Calculated properties

D022 Ni<sub>3</sub>V in I4/mmm, -0.8% [001] uniaxial strain by r2SCAN -> computed band gap 0.00 eV
CuLaSi in P6<sub>3</sub>/mmc by PBEsol+U -> average DOS within approximately ±0.2 eV of the Fermi level 0.555 states/eV per atom
CdHgSTe in Pmm2, +1.6% biaxial strain in the (001) plane, other dimensions held by WC -> computed band gap 0.00 eV
SnTe in Pnma by rVV10 (remark: without LO-TO splitting) -> ω<sub>max</sub>(Γ) 132 1/cm